First-principles data

| formula | case | functional | remark | result |
|---|---|---|---|---|
| (001) face of tetragonal SrTiO3, SrO-terminated and hydroxylated, with 3.3 OH bridging pairs of Sr and 3.3 lattice OH per nm² | etch step *Ti + *OH + HF(g) + NH3(g) → *Ti-F + H2O(g) + NH3(g) (HF turning OH into H2O, with NH3 as the proton's relay, with its F going to Ti), cell area 1.21 nm² | ωB97M-V//r2SCAN+rVV10 | not checked against measurements; a better way to the gas may need less; a higher saddle may lie on the way; the saddle covers only a later part of the step; the surface is metastable, as it has a lower form | overall energy barrier, desorption included (largest energy rise from any state to any later state) 2.44 eV |
| Si(111) with one H on each top Si atom | etch step (*Si)SiHF2 + H(g) → *Si• + SiH2F2(g) (H• breaking the last Si-Si back bond), cell area 1.15 nm² | rev-vdW-DF2//r2SCAN+rVV10 | r2SCAN+rVV10 missed its lab check on barriers; no saddle was found; semilocal DFT tends to lower or remove radicals' barriers | overall energy barrier, desorption included (largest energy rise from any state to any later state) 0.20 eV |
| migration of atomic nitrogen out toward the stepped (211) face of iridium | initial state: most stable site 2.15–4.3 Å deep, final state: most stable subsurface site down to 2.15 Å, moving atom: the most weakly adsorbed of 7 N per cell (9.6 nm⁻²), others remain adsorbed | rev-vdW-DF2 | not checked against measurements | E_a (overall, without ZPE) 1.45 eV; ΔE_ZPE (transition state minus initial state) -0.05 eV; frequency prefactor evaluated at 300 °C 1.1e+13 s⁻¹ |
| α-AlF3 (11-20) | ligand transfer F* + TiCl4 → Cl* + TiFCl3, which hands Cl to a top Al atom (originally bonded to 5 F), cell area 1.39 nm² | ωB97M-V//r2SCAN+rVV10 | r2SCAN+rVV10 missed its lab check on barriers; a higher saddle may lie on the way; a lower path may exist; a more strongly bound state lies off this path | overall energy barrier, desorption included (largest energy rise from any state to any later state) 1.64 eV |
| hydroxylated In2O3 (bixbyite) (111), 3.4 bridging OH/nm^2 | reaction O-H* + Hf(NEtMe)4 → O-Hf(NEtMe)3* + HNEtMe (first ligand exchange), surface supercell of 1.78 nm² | HSE06-D3(BJ)//r2SCAN+rVV10 | r2SCAN+rVV10 missed its lab check on barriers; a barrierless path may exist; the path ends above the lowest product, and the step's own rise may be far lower | overall activation energy, largest rise from any state to a later one, with desorption included 1.15 eV |
| amorphous Ta2O5 with 4.7 OH per nm² | reaction O-Ti(OiPr)3* + H2O → O-Ti(OH)(OiPr)2* + iPrOH (co-reactant's ligand exchange; following O-H* + Ti(OiPr)4 → O-Ti(OiPr)3* + iPrOH; the grafted Ti is bonded to two O and one OH of the surface), 1.27 nm² cell | r2SCAN+rVV10 | this method missed its lab check on barriers; one patch of a glass that a learned potential made; the barrier may be largely the molecule's release from another site; the path ends above the lowest product, and the step's own rise may be far lower | overall activation energy, largest rise from any state to a later one, with desorption included 1.79 eV |
| hydroxylated monoclinic ZrO2(-111) with 2.3 singly coordinated (terminal) OH, 2.3 bridging OH and 2.3 H2O per nm² | reaction O-H* + ZrCp(NMe2)3 → O-Zr(C5H5)(NMe2)2* + HNMe2 (first ligand exchange), surface supercell of 1.33 nm² | r2SCAN+rVV10 | this method missed its lab check on barriers; a lower path may exist; includes a rearrangement after desorption | overall activation energy, largest rise from any state to a later one, with desorption included 0.19 eV |
| F diffusion into the Mo(100) surface | 1.3 F atoms/nm², from the lowest-energy site within 2.15 Å below the surface to the lowest-energy site at a depth of 2.15–4.3 Å | r2SCAN+rVV10 on rescaled rev-vdW-DF2 geometries | not checked against measurements | E_a (overall, without ZPE) 0.77 eV |